Calculated properties

Compound; System; Theory; Remark; Result
α-cristobalite SiO2(101) with 4.9 single silanols per nm²; "O atom (in C2H6O2Si; bonded to C and Si; accepting an H bond from O; one of 2 alike) of the adsorbed product of the step O-Si(nPr)(OMe)2* + H → O-Si(OMe)2* + C3H8 (earlier: Si(nPr)(OMe)3 binds at O-H and loses OMe as MeOH), coverage 0.61 per nm²"; r2SCAN on r2SCAN+rVV10 geometries; the product may have lower forms; "Q_Bader of O (ground state) -1.38 e; Bader charge on core-ionised O, counting the hole's positive charge -0.80 e; increase in the adsorbate's Bader electron population with the core hole (an overestimate of the charge transfer) 0.13; full span of initial-state O 1s XPS shifts within the set of like atoms (highest − lowest) 0.09 eV"
amorphous Al2O3 surface with OH at an areal density of 7.2 nm⁻²; "surface O atom (bonded to 3 Al, and to Hf of the adsorbate; 1.7 Å below the adsorbate-free surface's top heavy atom) beside intact adsorbed HfBr4, at a coverage of 0.90/nm²"; r2SCAN on r2SCAN+rVV10 geometries; "one small patch, and a learned potential made the glass; the surface is metastable, as it has a lower form; a bond of the surface opens"; "Q_Bader of O (ground state) -1.60 e; Bader charge on core-ionised O, counting the hole's positive charge -0.94 e"
hydroxylated monoclinic HfO2(001) surface (7.6 bridging OH/nm²); "surface O atom (bonded to 4 Hf; 2.8 Å below the surface's top heavy atom; one of 8 alike)"; r2SCAN on r2SCAN+rVV10 geometries; -; "Q_Bader of O (ground state) -1.34 e; Bader charge on core-ionised O, counting the hole's positive charge -0.82 e"